LuAgF4 (P-6); the Bethe-Salpeter equation (on r2SCAN's bands); lowest singlet exciton binding energy from the Bethe–Salpeter equation 1.372 eV; E(first non-dark singlet) − E(S_1) 343 meV; ΔE_ST 392.8 meV
KBBF (KBe2(BO3)F2) (R32); the Bethe-Salpeter equation (on r2SCAN's bands); lowest singlet exciton binding energy from the Bethe–Salpeter equation 1.416 eV; splitting between the lowest singlet and the lowest bright exciton 650 meV; ΔE_ST 556.3 meV
ordered CsMg0.5Hg0.5F3 (Fm-3m); the Bethe-Salpeter equation (on r2SCAN's bands); lowest singlet exciton binding energy from the Bethe–Salpeter equation 1.850 eV; ΔE_ST 948.6 meV
ferroelectric NaNO2; the Bethe-Salpeter equation (on r2SCAN's bands); lowest singlet exciton binding energy from the Bethe–Salpeter equation 4.596 eV; splitting between the lowest singlet and the lowest bright exciton 2966 meV; total oscillator strength of the lowest bright exciton 0.21 per nm³; oscillator strength of the first bright exciton along its strongest polarization direction 0.6 per nm³; ΔE_ST 1094.1 meV
cadmium bromide CdBr2 (P-3m1); the Bethe-Salpeter equation (on r2SCAN's bands); lowest singlet exciton binding energy from the Bethe–Salpeter equation 0.469 eV; splitting between the lowest singlet and the lowest bright exciton 328 meV; E(first non-dark singlet) − E(S_1) 328 meV; ΔE_ST 146.8 meV
BeCO3 (Cc); the Bethe-Salpeter equation (on r2SCAN's bands); lowest singlet exciton binding energy from the Bethe–Salpeter equation 3.808 eV; splitting between the lowest singlet and the lowest bright exciton 1004 meV; total oscillator strength of the lowest bright exciton 0.14 per nm³; ΔE_ST 459.7 meV
scheelite HfGeO4; the Bethe-Salpeter equation (on r2SCAN's bands); lowest singlet exciton binding energy from the Bethe–Salpeter equation 0.620 eV; splitting between the lowest singlet and the lowest bright exciton 0.000 meV; total oscillator strength of the lowest bright exciton 1.49 per nm³; oscillator strength of the first bright exciton along its strongest polarization direction 2.2 per nm³; ΔE_ST 88.7 meV
KSiF5·H2O (Cm), gap: HSE06; the Bethe-Salpeter equation (on r2SCAN's bands); lowest singlet exciton binding energy from the Bethe–Salpeter equation 1.606 eV; splitting between the lowest singlet and the lowest bright exciton 0.000 meV; total oscillator strength of the lowest bright exciton 0.15 per nm³; oscillator strength of the first bright exciton along its strongest polarization direction 0.4 per nm³; ΔE_ST 338.5 meV
ordered RbMg0.5Cd0.5Br3 (P4/m), gap: HSE06; the Bethe-Salpeter equation (on r2SCAN's bands); lowest singlet exciton binding energy from the Bethe–Salpeter equation 0.427 eV; splitting between the lowest singlet and the lowest bright exciton 0.000 meV; total oscillator strength of the lowest bright exciton 0.73 per nm³; oscillator strength of the first bright exciton along its strongest polarization direction 1.1 per nm³
beryllium oxide BeO (Cmc2_1); the Bethe-Salpeter equation (on r2SCAN's bands); lowest singlet exciton binding energy from the Bethe–Salpeter equation 0.764 eV; splitting between the lowest singlet and the lowest bright exciton 0.000 meV; total oscillator strength of the lowest bright exciton 3.35 per nm³; oscillator strength of the first bright exciton along its strongest polarization direction 10.1 per nm³; vs measured: BeO (wurtzite, P63mc): exciton binding energy 175 meV
rubidium sodium zirconium fluoride RbNaZrF6 (F-43m); the Bethe-Salpeter equation (on r2SCAN's bands); lowest singlet exciton binding energy from the Bethe–Salpeter equation 3.957 eV; splitting between the lowest singlet and the lowest bright exciton 487 meV; E(first non-dark singlet) − E(S_1) 203 meV; total oscillator strength of the lowest bright exciton 0.34 per nm³; oscillator strength of the first bright exciton along its strongest polarization direction 0.3 per nm³; ΔE_ST 321.5 meV
Li2SrGeO4 (Ama2); the Bethe-Salpeter equation (on r2SCAN's bands); lowest singlet exciton binding energy from the Bethe–Salpeter equation 0.701 eV; splitting between the lowest singlet and the lowest bright exciton 0.000 meV; total oscillator strength of the lowest bright exciton 1.25 per nm³; oscillator strength of the first bright exciton along its strongest polarization direction 3.8 per nm³; ΔE_ST 273.8 meV